DFT results

Crystal	Space group	Method	Remark	Result
a-ZrO2/PbRe interface	-	r²SCAN	a learned potential made the glass	vacuum work function of the separated metal slab 3.97 eV; work of separation W_sep without relaxation 0.344 J/m^2
hexagonal VP(10-10)/orthorhombic TiGe2(111) interface	-	r2SCAN+rVV10	-	ideal work of separation 1.99 J/m^2; shortest interatomic distance across the interface 2.30 Å; contact potential across the interface 0.454 eV
zinc-blende BeTe(110)/tetragonal Bi2O2Se(103) interface	-	r2SCAN+rVV10	-	ideal work of separation 0.658 J/m^2; shortest interatomic distance across the interface 1.53 Å; interface dipole Δ 0.912 eV
cubic RbH(100)/hexagonal MoTe2(0001) interface	-	r2SCAN+rVV10	-	ideal work of separation 0.248 J/m^2; shortest interatomic distance across the interface 3.78 Å; interface dipole Δ -0.842 eV
R-3 MgPdF6(01-12) on P63mc ZnO(10-10)	-	r2SCAN+rVV10 with HSE06 band edges	-	valence band step from the substrate to the film -2.75 eV; conduction band step from the substrate to the film -1.03 eV
Mo0.75W0.25Se2 on GaS	-	HSE06 with r2SCAN's spin-orbit shift	-	calculated band gap E_g of the bottom layer 3.30 eV; calculated band gap E_g of the top layer 1.78 eV
orthorhombic TiSi(110)/β-KBiS2(10-14) interface	-	r2SCAN+rVV10	this method failed a lab check: work of separation	ideal work of separation 1.25 J/m^2
F-43m CdTe(110) on P4mm BaTiO3(110)	-	r2SCAN+rVV10 with HSE06 band edges	-	valence band step from the substrate to the film 1.89 eV; conduction band step from the substrate to the film -0.101 eV
VSbO4 (vanadium antimonate)	I41md	r²SCAN	-	formation energy per atom -2.08 eV/atom
triclinic HfZrO4(001) [baddeleyite (001)] on trigonal SiO2(10-10)	-	r2SCAN+rVV10 with HSE06 band edges	-	valence band step from the substrate to the film 1.26 eV; conduction band step from the substrate to the film -1.24 eV
orthorhombic RuB2(001) on top of SiC(110) (F-43m)	-	r2SCAN+rVV10 with HSE06 band edges	this method failed a lab check: a barrier's change between two metals on one substrate	n-type Schottky barrier 0.830 eV; p-type Schottky barrier 1.39 eV
hexagonal MnAs(10-10)/TiSi2(010) (Cmcm) interface	-	r2SCAN+rVV10	-	ideal work of separation 1.98 J/m^2; shortest interatomic distance across the interface 2.42 Å; contact potential across the interface 1.19 eV
interface of BaSnxGe1−xO3 (x = 0.5) with LaScO3, pseudomorphic on BaSn0.5Ge0.5O3(001)	-	a dielectric-dependent hybrid+SOC	-	valence band step from the second layer to the first layer -0.305 eV; calculated band gap E_g of the first layer 2.04 eV; calculated band gap E_g of the second layer 6.18 eV
boron in platinum at 800 K	-	r²SCAN	-	solute segregation energy at the strongest trapping site -1.16 eV; volume change per dissolved impurity atom 9.26 Å3
Fm-3m NaCl(100) on Cmcm Ta3N5(001)	-	r2SCAN+rVV10 with HSE06 band edges	-	valence band step from the substrate to the film -2.51 eV; conduction band step from the substrate to the film 1.94 eV
Pbam Pb3O4(100) on I41/a HfGeO4(001)	-	r2SCAN+rVV10	-	ideal work of separation 1.08 J/m^2; shortest interatomic distance across the interface 1.99 Å; interface dipole Δ -0.885 eV